Computed values

* AgAl (space group P-6m2), +2.4% biaxial strain in the (0001) plane, other dimensions held: PET-MAD-S 1.6 (machine-learned potential) E_strain 10.91 meV atom⁻¹, ⟨σ_∥⟩ (tension positive) 4.163 GPa
* MgSnGe2Sb4 (space group Cm), -3% [010] uniaxial strain: MACE-MPA-0 (machine-learned potential) E_strain 5.661 meV atom⁻¹, uniaxial tensile stress (negative in compression) -2.438 GPa
* Ag8SnSe6 (space group Pmn21), +1.5% isotropic strain within the (001) plane: DFT-PBE E_strain 1.286 meV atom⁻¹, ⟨σ_∥⟩ (tension positive) 0.588 GPa
* In4NPAs2 (space group Pm), -2.4% uniaxial strain along [010]: PET-OMAD-S (machine-learned potential) E_strain 3.643 meV atom⁻¹, uniaxial tensile stress (negative in compression) -1.957 GPa
* CuGaSiO4 (space group Cc), -0.5% isotropic strain within the (001) plane: DFT-r2SCAN E_strain 0.324 meV atom⁻¹, ⟨σ_∥⟩ (tension positive) -0.939 GPa
* Sn5SbAs6 (space group Cm), +1% biaxial strain in the (100) plane, other dimensions held: PET-OMAD-S (machine-learned potential) E_strain 1.627 meV atom⁻¹, ⟨σ_∥⟩ (tension positive) 1.042 GPa
* NiAl5 (space group C2/m), +1.5% biaxial strain in the (001) plane: PET-OMat-S (machine-learned potential) E_strain 2.057 meV atom⁻¹, ⟨σ_∥⟩ (tension positive) 1.443 GPa
* Pb2ZrTiO6 (space group Pmm2), -1.6% biaxial strain in the (001) plane: DFT-PBEsol E_strain 3.721 meV atom⁻¹, ⟨σ_∥⟩ (tension positive) -2.518 GPa
* TiVGe4 (space group F222), -1.6% isotropic strain within the (001) plane: DFT-PBEsol (remark: doubtful) E_strain 6.253 meV atom⁻¹
* ordered In0.25Ga0.75As (space group Amm2), ε_biax = +4.5% in the (001) plane, all other strains zero: GFN1-xTB (tight binding) E_strain 35.76 meV atom⁻¹, ⟨σ_∥⟩ (tension positive) 4.709 GPa
* GeSi3 (space group Cmcm), +3% uniaxial strain along [001]: Tersoff (force field) E_strain 8.174 meV atom⁻¹, uniaxial tensile stress (negative in compression) 4.260 GPa
* CdZnS2 (space group P3m1), +3% biaxial strain in the (0001) plane: PET-MAD-S 1.6 (machine-learned potential) E_strain 13.36 meV atom⁻¹, ⟨σ_∥⟩ (tension positive) 3.096 GPa
* MgCd2ZnO4 (space group Pm), -0.8% isotropic strain within the (100) plane: MACE-MPA-0 (machine-learned potential) E_strain 0.772 meV atom⁻¹, ⟨σ_∥⟩ (tension positive) -1.088 GPa
* WMoS4, sheet, +0.5% uniaxial strain in its plane, at right angles to a shortest lattice vector: DFT-PBE E_strain 0.310 meV atom⁻¹, 2D uniaxial stress σ (positive in tension) 0.657 N/m
* Ba2TiSnO6 (space group P4/mmm), +2% isotropic strain within the (100) plane: PET-OMat-S+D3(BJ) (machine-learned potential) E_strain 10.37 meV atom⁻¹, ⟨σ_∥⟩ (tension positive) 5.894 GPa
* LaTiTaO6 (space group Pna21), -2.25% biaxial strain in the (001) plane: PET-OMAD-S+D3(BJ) (machine-learned potential) E_strain 12.60 meV atom⁻¹, ⟨σ_∥⟩ (tension positive) -7.469 GPa